r2SCAN+rVV10 gives the rearranged, fluorinated (-111) surface of monoclinic ZrO<sub>2</sub> with fluorine on it, after adsorbing 6.0 molecules of HF per square nanometer (1.33 nm² surface cell) (remark: a rebuilt layer, which a real surface needn't reach; from a provisional projection) an initial-state average ICOHP of the back bonds to Zr left unbroken, for surface O that gains 1 added H neighbours of -4.75 eV and a mean ICOHP of remaining oxygen–zirconium back bonds after the modification at surface O attached to 1 added H of -3.80 eV.